Computed values

Q: What does SevenNet-0+D3(BJ) (machine-learned potential) give for a Be_Bi center in bismuth oxytelluride (No. 139) (1 in 10)?
A: The substitution energy is -0.8 eV.

Q: What does HSE06 give for Nb substituting for Si in B20 NiSi (P213) (1 in 16)?
A: The substitution energy is 0.0 eV.